With DFT-PBE, we obtain for Al1 N1 Ti3 [Pm-3m] (-1.5% [110] uniaxial strain) a min. optical phonon freq. at Γ (imag. as negative) of 119.4 cm⁻¹.
Calculations on a freestanding sheet of Hf1 S4 V1 with DFT-PBEsol yield an electronic density of states near the Fermi level (within about 0.2 eV) of 0.469 states/eV per atom, a spin polarization near the Fermi level of 77.63 % and a largest single-site spin moment (m_max) of 0.885 μB.